First-principles data

LaNiO₄ (P1̄) by PBEsol+SOC -> magnetic moment per atom 0.2 Bohr magnetons per atom
MnRh₂Al₃ (P4/mmm), (110) plane strained biaxially by +1% by r2SCAN -> magnetic moment per atom 0.4 Bohr magnetons per atom